We ran DFT-HSE06 on Pd3Sn [R-3m] and found that its calculated band gap is 0.00 eV.
When Hf2Al [P63/mmc] is calculated with TPSS, the calculated band gap is 0.00 eV.
When ordered Ba0.5Ca0.5Sr2InO [I4/mmm] is calculated with DFT (LDA), the calculated band gap is 0.00 eV.
When Mo2Al [I4/mcm] is calculated with rev-vdW-DF2, the calculated band gap is 0.00 eV.
When ordered Mg0.4Zn0.6Se [R3m] is calculated with DD-r2SCANH+SOC, the calculated band gap is 3.13 eV.
When TaCu [Cmmm] (at the lattice parameters of TaAl) is calculated with DFT-HSE06, the calculated band gap is 0.00 eV.
When ordered Hf2Se0.5S0.5 [P-6m2] is calculated with HSE03, the calculated band gap is 0.00 eV.
We ran GW (G0W0 from r2SCAN) on Ti3GeO8 [P-4m2] and found that its calculated band gap is 6.20 eV.
When ZrNbTiN3 [P-3m1] is calculated with DFT-HSE06, the calculated band gap is 0.00 eV.
When BaSrAgBi [F-43m] (at 6 GPa) is calculated with BLYP (remark: doubtful: the gap is so narrow that the bands may be crossed or inverted), the calculated band gap is 0.11 eV.
We ran r2SCAN+D3(BJ)-ATM on Cd2SnGeAs4 [I-4] (remark: doubtful: the gap is so narrow that the bands may be crossed or inverted) and found that its calculated band gap is 0.08 eV.
We ran DFT-HSE06 on 15R-SiC [R3m] (+1.6% uniaxial strain along [11-20], other dimensions held) and found that its calculated band gap is 2.72 eV. In experiments on unstrained SiC (15R, R3m), the band gap is 3.0 eV (indirect).
We ran SCAN on Mg3Sc3Zn2Al [P-62m] and found that its calculated band gap is 0.00 eV.
We ran DFT-HSE06 on CaAuAg [Imma] and found that its calculated band gap is 0.00 eV.
We ran HISS on Ti2NiAl3 [R-3m] (on the lattice of Ti2PdAl3) and found that its calculated band gap is 0.00 eV.
When KGaO2 [P-3m1] is calculated with DD-r2SCANH, the calculated band gap is 6.37 eV.
We ran mTASK on ordered Al2Ge0.5Si0.5O5 [Amm2] and found that its calculated band gap is 6.50 eV.
When In3GaAl2N6 [P3m1] is calculated with evGW@r2SCAN, the calculated band gap is 1.73 eV.
When Nb4CN3 [P-3m1] is calculated with DFT (LDA), the calculated band gap is 0.00 eV.
We ran DFT-PBEsol on ordered Cs0.5KRb0.5AuP [Pm] and found that its calculated band gap is 0.89 eV.
When TlInS [Cmcm] (-2.4% (001) biaxial strain, out-of-plane dimension fixed) is calculated with DFT-HSE06, the calculated band gap is 0.00 eV.
When CaRhN [P4/mmm] is calculated with DFT-HSE06, the calculated band gap is 0.00 eV.
When ordered Mg0.5Cd0.5Te [R3m] is calculated with revM06, the calculated band gap is 3.64 eV.
We ran DD-r2SCANH on LiGeF3 [R3m] and found that its calculated band gap is 7.93 eV.